Calculations on B on P's site in In4AsP3 [P-43m] (an ordered alloy) with r²SCAN+rVV10 (remark: this charge state isn't settled) yield a distance from the B atom to its nearest neighbour, In (charge 0) of 2.33 Å and a displacement of the B atom from the lattice site (charge 0) of 0.01 Å.